Mg₄PdZn₃ (space group P4/mmm, No. 123) | r2SCAN meta-GGA | energy of formation -0.25 eV/atom
Ga₇Ni₅Y (space group Imm2, No. 44) | r2SCAN meta-GGA | mean interband ε2 from 800 to 2500 nm 49
C₁₁H₁₂O₂ (space group P1̄, No. 2) | r²SCAN+rVV10 shifted to the HSE06 gap | refractive index at 589 nm (at 37° from c) 1.57 | refractive index at 589 nm (at 37° from a) 1.87 | refractive index at 589 nm (at 37° from b) 1.94
RhTe₈V₃ (space group C2/m, No. 12) | r²SCAN+rVV10 | mean Bader basin volume (Rh) 17.1 Å³ | mean Bader basin volume (V) 11.2 Å³ | mean Bader basin volume (Te) 32.5 Å³
Na2Mn2(C2O4)(SO3)2·2H2O (space group C2/c) | r²SCAN+U+rVV10 | electron density of states mass 13 m_e | effective density of conduction states at 300 K 1.2e+21 per cm³ | distance to the next conduction band of its spin 0.00 eV | hole mass 23 m_e | hole density of states mass 11 m_e | effective density of valence states at 300 K 9.4e+20 per cm³
NiY₈ (space group P6̄2m, No. 189) | r2SCAN meta-GGA | net moment 0.00 μB/atom
Ba₂ClH₂IO₂ (space group P3m1, No. 156) | r²SCAN shifted to the HSE06 gap | refractive index at long wavelengths 1.74 | electronic permittivity 3.03 | refractive index at 589 nm 1.77 | birefringence at long wavelengths 0.023 | birefringence at 589 nm 0.023 | Abbe number 34
Rb3PrTm2Se6 (space group C2/m) | r²SCAN+rVV10 | volume 30.4 Å³/atom
GaGeMg₂Sr (space group I4mm, No. 107) | r2SCAN meta-GGA | elastic constant (C11) 93.4 GPa | elastic constant (C12) 26.4 GPa | elastic constant (C13) 24.3 GPa | elastic constant (C33) 103 GPa | elastic constant (C44) 47.5 GPa | elastic constant (C66) 36.0 GPa
Au₃Sr₃Zn₈ (space group C2/m, No. 12) | r2SCAN meta-GGA | reflectance (450 nm) 62 % | reflectance (550 nm) 65 % | reflectance (633 nm) 70 % | reflectance (650 nm) 70 %
CoCuMnO₄ (space group C222₁, No. 20) | r2SCAN meta-GGA | Curie Weiss temperature -281 K
Cl₆In₂RbY (space group R3, No. 146) | r²SCAN+rVV10 | mean electron mass 1.10 m_e
K2Ga2Se3 (space group C2/m) | r²SCAN+rVV10 | field gradient Vzz (Ga) -8.02 ×10²¹ V/m² | field gradient's asymmetry (Ga) 0.03 | quadrupole coupling size (Ga) 33.2 MHz | highest NQR line (Ga) 16.6 MHz
AgBaPtSr (space group F4̄3m, No. 216) | r2SCAN meta-GGA | permittivity at 633 nm (ε1) 4.3 | permittivity at 633 nm (ε2) 18
Co₆GeZn₅ (space group P2/m, No. 10) | r2SCAN meta-GGA | mean Bader basin volume (Co) 12.1 Å³ | mean Bader basin volume (Zn) 11.9 Å³ | mean Bader basin volume (Ge) 14.7 Å³
CuAu2 (space group I4/mmm) | r2SCAN meta-GGA (remark: metallic, and in good metals electrons carry most of the heat) | electronic thermal conductivity by Wiedemann Franz at 300 K 210 W/(m K) | bulk over shear modulus 5.66 | longitudinal sound speed 3.41 km/s | transverse sound speed 1.29 km/s | mean sound speed 1.47 km/s | Debye temperature 175 K | minimum lattice thermal conductivity 0.54 W/(m K)
AuCu₅ (space group P4/mmm, No. 123) | r2SCAN meta-GGA | mean Bader basin volume (Cu) 11.6 Å³ | mean Bader basin volume (Au) 17.3 Å³
Ba2InRuO6 (space group Fm-3m) | HSE06 hybrid DFT | calculated band gap 2.57 eV
AlCuGaNb (space group Pmmm, No. 47) | r2SCAN meta-GGA | absorption of a small sphere in water (400 to 700 nm) 11 μm²/μm³ | absorption of a small sphere in water (700 to 1350 nm) 7.4 μm²/μm³
CaY5Au6 (space group Cmmm) | r2SCAN meta-GGA | absorption of a small sphere in water (400 to 700 nm) 32 μm²/μm³ | absorption of a small sphere in water (700 to 1350 nm) 5.9 μm²/μm³
F₈MnSb₂ (space group C2/m, No. 12) | r²SCAN+U+rVV10 | largest spin moment within a sphere 4.26 μB
Zr2AlSi (space group Amm2) | r2SCAN meta-GGA | permittivity at 633 nm (ε1) 6.4 | permittivity at 633 nm (ε2) 16
AuInO2 (space group R-3m) | r2SCAN meta-GGA | mean electron mass 0.41 m_e
TaCo4Al5 (space group P4/mmm) | r2SCAN meta-GGA (remark: metallic, and in good metals electrons carry most of the heat) | electronic thermal conductivity by Wiedemann Franz at 300 K 66 W/(m K) | bulk over shear modulus 1.51 | longitudinal sound speed 6.72 km/s | transverse sound speed 3.98 km/s | mean sound speed 4.41 km/s | Debye temperature 568 K | minimum lattice thermal conductivity 1.5 W/(m K)
TiWN2 (space group P4/mmm) | r2SCAN meta-GGA | shear modulus 128 GPa | Young's modulus 342 GPa | Poisson ratio 0.33 | density 11 g/cm³ | hydrostatic bulk modulus 342 GPa | universal anisotropy index 2.2
O₅Ti₂V (space group Cmcm, No. 63) | r²SCAN+U | calculated band gap 0.00 eV
K2TlUBr8 (space group P2/m) | r²SCAN+U | net moment 0.00 μB/atom
GeLiPr (space group P6̄2m, No. 189) | r2SCAN meta-GGA | states at the Fermi level per eV per atom of its element (Pr 5d) 0.026 | states at the Fermi level per eV per atom of its element (Ge 4s) 0.00 | states at the Fermi level per eV per atom of its element (Ge 4p) 0.037
NaBiP4O12 (space group P21/c) | r2SCAN meta-GGA | electrons per atom (filled shells, O 2p) 5.0 | band centre from the valence band top (filled shells, O 2p) -2.79 eV
Au₂HfIn₂Pd₂Zr (space group P4̄m2, No. 115) | r2SCAN meta-GGA | plasma frequency 4.97 eV | rms Fermi velocity 6.68 ×10⁵ m/s | resistivity times mean free path 13.8 ×10⁻¹⁶ Ω m² | lowest plasma frequency 4.96 eV | highest plasma frequency 4.99 eV | resistivity times mean free path along best axis 13.8 ×10⁻¹⁶ Ω m²
AsB₂GeNb₄ (space group P6̄m2, No. 187) | r2SCAN meta-GGA | volume 14.9 Å³/atom
Cl₆CsFeMn (space group P312, No. 149) | r²SCAN+U+rVV10 | calculated least direct gap 1.63 eV